Calculated properties

Formula	Symmetry	Method	Result
orthorhombic Sc$_{2}$NiRu$_{2}$Si	Cmcm, #63	DFT-PBEsol	crystal density 7.10 g/cm3; formation energy with respect to competing phases 10 meV per atom; D(E$_{F}$) 0.63 per eV per atom
orthorhombic Li$_{2}$Ca$_{2}$SiTe	Pmc2$_{1}$, #26	DFT-r2SCAN	volume 23.2 Å^3/atom
CaRhTeO6	P312	DFT-HSE06	calculated energy gap 1.67 eV
triclinic Li$_{18}$Cd$_{11}$Sn$_{9}$SbHS$_{39}$	P1, #1	DFT-HSE06	calculated energy gap 2.64 eV